Calculated properties

[r2SCAN+rVV10 with HSE06 band edges] Pnma GdGaO3(001) on a P2_1/c LaTaO4(100) substrate, fit 2 (remark: 4f levels left out): barrier height for holes going from GdGaO3 to LaTaO4 = 0.435 eV, barrier height for electrons going from LaTaO4 to GdGaO3 = 1.26 eV
[r2SCAN+rVV10] P-4m2 AlInAs2(100) [zincblende (110)] on P-4m2 InGaAs2(100) [zincblende (110)]: interfacial work of separation = 1.72 J/m², shortest interatomic distance across the interface = 2.46 Å, interfacial dipole = -0.0314 eV
[r2SCAN+rVV10] R-3m TlErS2(0001) on an I-42d CuInS2(101) substrate: interfacial work of separation = 0.387 J/m², shortest interatomic distance across the interface = 2.72 Å, interfacial dipole = -0.478 eV
[r2SCAN] Re/AlSb(110) Schottky junction: γ_int = 1.33 J/m²
[r2SCAN+rVV10] Pbca PdSe2(001) on a Pa-3 RuS2(100) substrate: interfacial work of separation = 1.34 J/m², shortest interatomic distance across the interface = 2.51 Å, interfacial dipole = 0.0596 eV
[r2SCAN+rVV10] P-4m2 Ga2AsP(100) [zincblende (110)] on an I-42d CuGaS2(101) substrate: interfacial work of separation = 0.770 J/m², shortest interatomic distance across the interface = 2.15 Å, interfacial dipole = -0.347 eV
[r2SCAN+rVV10] P6_3/mmc La(0001) on an I4/mmm ZrH2(101) substrate: interfacial work of separation = 1.79 J/m², shortest interatomic distance across the interface = 2.41 Å, work function of La minus that of ZrH2 = -0.440 eV
[r2SCAN+rVV10 with HSE06 band edges] Im-3m Ta(100)/I4_1/a CaZnF4(001) stack (remark: this method failed a lab check: a barrier's change between two metals on one substrate): φBn = 1.23 eV, φBp = 6.60 eV
[r2SCAN+rVV10] Cmcm Y3Ge4(001) on an I4/m Zr5Te4(100) substrate: interfacial work of separation = 1.20 J/m², shortest interatomic distance across the interface = 2.86 Å, work function of Y3Ge4 minus that of Zr5Te4 = 0.947 eV
[r2SCAN+rVV10] 2D heterostructure YOI/PtSeS: interlayer binding energy per unit area = 12.2 meV Å⁻², interface spacing = 3.60 Å, interfacial dipole = -0.146 eV
[r2SCAN+rVV10 with HSE06 band edges] I4/mmm WSi2(001)/F-43m CdTe(100) stack (remark: this method failed a lab check: a barrier's change between two metals on one substrate): φBn = 0.391 eV, φBp = 0.900 eV
[r2SCAN+rVV10] P4_2/mnm SnO2(110) on a Fd-3m Si(110) substrate: interfacial work of separation = 2.57 J/m², shortest interatomic distance across the interface = 1.69 Å, interfacial dipole = 0.864 eV
[r2SCAN+rVV10] R-3 In6WO12(11-20) on I4/mmm Cs2HgO2(101), fit 2: interfacial work of separation = 1.22 J/m², shortest interatomic distance across the interface = 2.10 Å, interfacial dipole = 2.65 eV
[a dielectric-dependent hybrid+SOC] β-Ga1.75Al0.25O3/β-In0.25Al0.75GaO3 heterojunction grown on β-Ga1.75Al0.25O3(−201) (remark: this method failed a lab check: barrier for holes): barrier height for holes going from β-Ga1.75Al0.25O3 to β-In0.25Al0.75GaO3 = -0.0737 eV
[r2SCAN+rVV10] P6_3mc Ru7B3(10-10) on a P2/c ScTaO4(010) substrate (remark: this method failed a lab check: work of separation): interfacial work of separation = 1.39 J/m²
[r2SCAN+rVV10] Pm-3m HfIr3(100) on a Pnma Ba3GeO(010) substrate: shortest interatomic distance across the interface = 2.29 Å, interfacial dipole = 2.68 eV
[r2SCAN+rVV10 with HSE06 band edges] P-3m1 Ge2Sb2Te5(0001) on R3m MoS2(0001): barrier height for holes going from Ge2Sb2Te5 to MoS2 = 0.919 eV, barrier height for electrons going from MoS2 to Ge2Sb2Te5 = -0.159 eV
[r2SCAN+rVV10] P3121 BaZnO2(10-10) on I41/a NbO2(100): interfacial work of separation = 2.01 J/m², shortest interatomic distance across the interface = 1.93 Å, interfacial dipole = -1.18 eV
[r2SCAN+rVV10] Fm-3m ScB12(110) on a R-3 BiI3(01-12) substrate: shortest interatomic distance across the interface = 2.23 Å, interfacial dipole = -1.11 eV
[r2SCAN+rVV10 with HSE06 band edges] 2D heterostructure CH/BiITe: barrier height for electrons going from BiITe to CH = 3.53 eV
[r2SCAN+rVV10] Pm-3m PrCd(111) on a R3m MoS2(0001) substrate (remark: this method failed a lab check: work of separation): interfacial work of separation = 1.19 J/m²
[r2SCAN+rVV10] P-3m1 BaMg2As2(0001) on a P-3m1 MgAl2C2(0001) substrate: interfacial work of separation = 0.828 J/m², shortest interatomic distance across the interface = 2.40 Å, interfacial dipole = -0.197 eV
[r2SCAN] rock-salt thorium monocarbide: magnetization M = 0.0 Bohr magnetons per atom
[r2SCAN] interface between Hf3W and a-ZrO2 (remark: a learned potential made the glass; this method failed a lab check: effective work function on HfO₂): EWF = 3.74 eV